[PBEsol on HSE06 geometries] baddeleyite (ZrO2), carbon dopant on an oxygen site complexed with a silicon dopant on a zirconium site, charge +3, spin 1/2, on the O site with 3 Zr at a mean 2.09 Å, about C1 symmetry, nucleus: O with 1 C at 1.37 Å and 2 Zr at 2.14 to 2.21 Å, 1.37 Å from the atom with the most spin: a_iso(¹⁷O) = -7.57 MHz, A_dip(¹⁷O) (A∥ = A_iso + 2A_dip) = -12.3 MHz, ¹⁷O nuclear quadrupole coupling e²Qq/h = -6.93 MHz, local spin population from Voronoi analysis = 0.080 electrons